Computed values

At the r2SCAN+rVV10 level, a top Sn atom (originally bonded to 5 O) carrying 3 Me2amd (the surface has 3 H on its O atoms; Me2amd = N,N'-dimethylacetamidinate) on clean SnO$_2$(110) (rutile) (1.29 nm² surface cell) (remark: a state may be metastable; sensitive to the slab's thickness) shows a Bader charge on Sn of 2.39 e, a sum of the Bader charges of the ligands of -1.47 e, a Δz(Sn), outward positive of 3.52 Å, a minimum Sn-surface bond length of 2.01 Å and a number of bonds still linking the Sn atom to the surface of 1.

According to r2SCAN+rVV10, a top Sn atom (originally bonded to 6 F) carrying 4 tfac (the surface has 4 F fewer; tfac = trifluoroacetylacetonate) on (001)-oriented SnF$_4$ surface (1.65 nm² surface cell) (remark: a state is an ion pair, not a neutral adsorbed molecule; a state may be metastable) has a Bader charge on Sn of 2.69 e, a sum of the Bader charges of the ligands of -2.26 e, a Δz(Sn), outward positive of 4.51 Å and a number of bonds still linking the Sn atom to the surface of 0.